| formula | system | theory | remark | result |
|---|---|---|---|---|
| O vacancy with 2 added H atoms near the amorphous Al2O3/amorphous InGaZn4O7 interface | 2.2 Å into the amorphous InGaZn4O7 from interface 1 | HISS | one site in one model; shallow levels aren't counted; the passivant doesn't stay bonded at the defect; includes a wider rearrangement of the stack | stable charge with the Fermi level at the VBM of amorphous InGaZn4O7 4 e; stable charge with the Fermi level at the CBM of amorphous InGaZn4O7 0.00 e |
| hydrogenated amorphous silicon carbonitride (a-SiCN:H, 21 at.% H, Si46N32C26H28 cell) | reaction Si-H + NH3 → Si-NH2 + H2 of one molecule with one Si-H bond, at one 1.47 Å bond picked as typical, with the attacked Si bonded to 1 H, 2 N and 1 C, and the leaving H to 1 Si | PBE0-D3(BJ) on r²SCAN+rVV10 geometries | not checked against measurements; the glass is a bond-switching model; this glass's gap and easiest reactions may be those of defects | energy of the molecule beside the bond before it reacts (relative to the free gas and the empty glass) 0.19 eV |
| low-density a-InGaZnO4 (5.24 g/cm³) with interstitial O | at a site where it rests at charge 0 as a peroxide ion, with O bonded to Ga at 1.87 Å, Zn at 2.11 Å, and O bonded to Ga at 1.91 Å, In at 2.54 Å | HISS | a learned potential made the glass; not checked against measurements, and a related check on crystals missed; a single hole may be bound too weakly; one site in one model; a lower form of another sort isn't counted | effective correlation energy U -1.01 eV |
| HfCp2Me2 adsorbed on bare Ru(0001) | coverage 0.99 per nm², intact | r²SCAN+rVV10 | at best metastable, as a reacted form is lower in r2SCAN+rVV10 | net Bader charge on the adsorbate -0.21 e; work function change on adsorption -1.34 eV |
| Cu(CH3CH(CH2)CH3) adsorbed on Al-terminated θ-CuAl2(001) | - | r²SCAN+rVV10//rev-vdW-DF2 | the same calculation in rev-vdW-DF2 missed its lab check | formation energy (against Cu(s), CH4(g) and H2(g)) 2.83 eV |
| ZrCl3(NC4H8) → ZrCl2(NC4H8) + Cl (gas phase) | ligand: pyrrolidino | ωB97M-V//ωB97X-D3(BJ) | not checked against measurements | bond dissociation energy at 0 K 5.01 eV |
| hydroxylated α-Al2O3(0001) surface (15.3 bridging OH nm⁻²) | reaction O-H* + (O)2MoF4* → (O)3MoF3* + HF (later ligand exchange; following O-H* + MoF6 → O-MoF5* + HF and then O-H* + O-MoF5* → (O)2MoF4* + HF; the grafted Mo is bonded to two O and one OH of the surface), 1.37 nm² cell | r²SCAN+rVV10 | not checked against measurements | reaction energy (to the separated products) 1.06 eV; reaction energy (to the separated products, at the best site found) 0.13 eV; reaction energy (to the adsorbed products, before desorption) 0.35 eV; desorption energy of the gaseous product 0.71 eV |
| gaseous GaCl2I | name: dichloroiodogallium | ωB97M-V//ωB97X-D3(BJ) | - | change in the cation's energy on relaxing from the neutral's geometry -0.39 eV; change in the anion's energy on relaxing from the neutral's geometry -1.38 eV |
| amorphous Ga-Zn-O with Ga:Zn = 1:5 | O atom (neighbours Ga at 1.81 Å (which has 3 O), Zn at 2.00 Å (4 O), Zn at 2.01 Å (4 O), Zn at 2.16 Å (4 O); 2.85 Å from the defect) at an O vacancy (charge +1; the missing O was bonded to 2 Ga and 1 Zn; nearest metals Ga at 1.6 Å, Zn at 1.8 Å, Ga at 2.1 Å, Zn at 3.4 Å and Zn at 3.4 Å) | DFT (r2SCAN) | not checked against measurements; a learned potential made the glass; this form is never the stable one in HSE06 | isotropic ¹⁷O hyperfine coupling -25.3 MHz; principal ¹⁷O hyperfine value (smallest in size) -12.2 MHz; principal ¹⁷O hyperfine value (middle in size) -12.3 MHz; principal ¹⁷O hyperfine value (largest in size) -51.3 MHz |
| pristine GaP(110) | surface P atom (bonded to 3 Ga; level with the surface's top heavy atom; one of 6 alike) | r²SCAN+rVV10 | - | shortest bond length P-Ga 2.31 Å; longest bond length P-Ga 2.37 Å |
| β-Si3N4 | silicon-site chromium, charge 0, spin 1, about Cs symmetry, nucleus: N with 2 Si at 1.73 Å and 1 Cr at 1.79 Å, 1.79 Å from the atom with the most spin | hybrid DFT (HSE06) | - | isotropic ¹⁴N hyperfine coupling a -5.71 MHz; axial ¹⁴N hyperfine coupling b (A∥ = a + 2b) 0.62 MHz; quadrupole coupling eQVzz/h of ¹⁴N -1.14 MHz; field-gradient asymmetry η 0.22; net spin on the atom (in its Voronoi cell) -0.033 electrons; net s spin on the atom (in its PAW sphere) -0.005 electrons |
| the gas-phase dissociative ionization e⁻ + HfClBr → HfBr + Cl⁺ + 2 e⁻ | - | r²SCAN-D4//ωB97X-D3(BJ) | not checked against measurements | thermochemical threshold energy at 0 K 18.46 eV |